Computed values

Crystal & Symmetry & Case & Theory & Remark & Lowest resonance frequency of phonon scattering from scattering phase shifts, sharp and broad resonances alike [THz] \\
\hline
4H-SiC & P63mc & Al on C's site, 4H polytype, hexagonal (h) C site, charge -1 & PBEsol (partly with r2SCAN force constants) + T-matrix & not checked against measurements; the defect's scattering is probably a little low; a charged defect's resonance can depend on the cell's size; from a small supercell, whose images affect the defect strongly & 5.3 \\
corundum (Al$_2$O$_3$) & - & F$_\text{i}$ center, net charge +1 e & r2SCAN + T-matrix & not checked against measurements; the defect's scattering is probably a little low; a charged defect's resonance can depend on the cell's size & 4.1 \\
zincite (OZn) & - & Zn vacancy, net charge -2 e & r2SCAN + T-matrix & not checked against measurements; the defect's scattering is probably a little low; a charged defect's resonance can depend on the cell's size; a lower structure may have been missed; this charge state may not be the stable one; rough, as an atom is too loosely held to be harmonic & 1.5 \\
beta-N$_4$Si$_3$ & No. 176 & Ir$_\text{Si}$ center, net charge +1 e & HSE06 (partly with r2SCAN force constants) + T-matrix & not checked against measurements; the defect's scattering is probably a little low; a charged defect's resonance can depend on the cell's size; this method makes the pure crystal's conductivity far too high & 2.4 \\
bixbyite In$_2$O$_3$ & No. 206 & Rh$_\text{In}$ center, In(S$_6$) site, q = 0 & PBEsol (partly with r2SCAN force constants) + T-matrix & not checked against measurements & 4.5 \\
α-Ga$_2$O$_3$ & No. 167 & P$_\text{O}$ center, relaxed off-site P, interstitial–vacancy-like configuration, defect charge +5 & HSE06 (partly with r2SCAN force constants) + T-matrix & not checked against measurements; the defect's scattering is probably a little low; a charged defect's resonance can depend on the cell's size & 2.5 \\
GaInO$_4$Zn & No. 160 & Sn$_\text{Ga}$ center, ordered host, defect in charge state +1 & HSE06 (partly with r2SCAN force constants) + T-matrix & not checked against measurements; the defect's scattering is probably a little low; a charged defect's resonance can depend on the cell's size; the real, disordered material conducts heat much less well & 4.1 \\
wurtzite BeO & - & P$_\text{O}$ center, neutral charge state with 1 unpaired electron & r2SCAN + T-matrix & not checked against measurements; leaves out scattering by the defect's spin or reorientation; the change in the bonds probably reaches beyond the atoms calculated & 5.2 \\
wurtzite GaN & P63mc & Mo on Ga's site, charge +1, 2 unpaired electrons & r2SCAN + T-matrix & not checked against measurements; the defect's scattering is probably a little low; a charged defect's resonance can depend on the cell's size; leaves out scattering by the defect's spin or reorientation & 3.3 \\
zinc blende SeZn & No. 216 & F$_\text{Se}$ center, q = +1, with off-site relaxation of the fluorine atom & PBEsol (partly with r2SCAN force constants) + T-matrix & not checked against measurements; the defect's scattering is probably a little low; a charged defect's resonance can depend on the cell's size; rough, as a distortion around the defect is nearly unstable & 3.1 \\
cubic TeZn & - & P$_\text{Te}$ center, net charge -1 e & PBEsol (partly with r2SCAN force constants) + T-matrix & not checked against measurements; the defect's scattering is probably a little low; a charged defect's resonance can depend on the cell's size & 2.3 \\
wurtzite AlN & No. 186 & N vacancy, net charge +1 e & HSE06 (partly with r2SCAN force constants) + T-matrix & not checked against measurements; the defect's scattering is probably a little low; a charged defect's resonance can depend on the cell's size; a lower structure may have been missed; this charge state may not be the stable one & 5.2 \\
diamond cubic Si & No. 227 & Ti$_\text{i}$ center, q = +1, spin state 2S = 3 & HSE06 (partly with r2SCAN force constants) + T-matrix & not checked against measurements; leaves out scattering by the defect's spin or reorientation & 7.1 \\
cubic AsB & - & Al$_\text{i}$ center, net charge +1 e & r2SCAN + T-matrix & not checked against measurements; rough, as its electronic state depends on the k-points & 6.1 \\
monoclinic HfO2 & P21/c & C on Hf's site, charge -4, C relaxed off the site, like an interstitial beside a vacancy & r2SCAN + T-matrix & not checked against measurements; the defect's scattering is probably a little low; a charged defect's resonance can depend on the cell's size; the host's anharmonic force constants fit less well than usual & 3.0 \\
zinc blende AsGa & - & N$_\text{As}$ center, electrically neutral & r2SCAN + T-matrix & not checked against measurements & 3.5 \\
zinc-blende InAs & - & Br on As's site, charge +2 & PBEsol (partly with r2SCAN force constants) + T-matrix & not checked against measurements; the defect's scattering is probably a little low; a charged defect's resonance can depend on the cell's size; the host's gap nearly or wholly closes in this functional & 2.5 \\
zinc blende Ge$_{0.5}$Si$_{0.5}$ & No. 216 & W$_\text{Ge}$ center, ordered structure, neutral charge state, 2 unpaired electrons & PBEsol (partly with r2SCAN force constants) + T-matrix & not checked against measurements; leaves out scattering by the defect's spin or reorientation; from a small supercell, whose images affect the defect strongly; the real, disordered material conducts heat much less well & 1.9 \\
BN & F-43m & interstitial As, charge -1 & HSE06 (partly with r2SCAN force constants) + T-matrix & not checked against measurements; the defect's scattering is probably a little low; a charged defect's resonance can depend on the cell's size; from a small supercell, whose images affect the defect strongly & 7.9 \\
B1 MgO & - & As$_\text{Mg}$ center, net charge +3 e & HSE06 (partly with r2SCAN force constants) + T-matrix & not checked against measurements; the defect's scattering is probably a little low; a charged defect's resonance can depend on the cell's size & 10 \\
rutile O$_2$Sn & - & Co$_\text{Sn}$ center, neutral charge state with 1 unpaired electron & PBEsol (partly with r2SCAN force constants) + T-matrix & not checked against measurements; leaves out scattering by the defect's spin or reorientation; sensitive to a small gap between the defect's levels & 4.2 \\
zinc-blende AlP & F-43m & N on P's site, neutral & r2SCAN + T-matrix & not checked against measurements & 6.6 \\
zinc blende BP & - & La$_\text{B}$ center, spin-1/2 defect with net charge +1, La in an off-center position & r2SCAN + T-matrix & not checked against measurements; leaves out scattering by the defect's spin or reorientation; rough, as its electronic state depends on the k-points; rough, as an atom is too loosely held to be harmonic & 1.2 \\